Simulation summary

## tetragonal ordered Rb1.5K1.5AgO in #99
DFT (r2SCAN) results
hole effective mass mh* harmonically averaged over directions: 1.283 m0

## rhombohedral NaGdNi6O8 in #146
PBE+U results
length of lattice vector a: 8.056 Å
lattice parameter c: 9.769 Å

## tetragonal Sr2TiNbO6 in #123, (001) biaxial strain, ε = +1%
PET-MAD-S 1.6 (machine-learned potential) results
elastic strain energy: 2.940 meV per atom
average in-plane stress (σxx + σyy)/2 (tensile > 0): 3.680 GPa

## Co4HfZrSi4 in C2/m
DFT-PBEsol results
DOS near EF (about ±0.2 eV): 0.542 states/eV per atom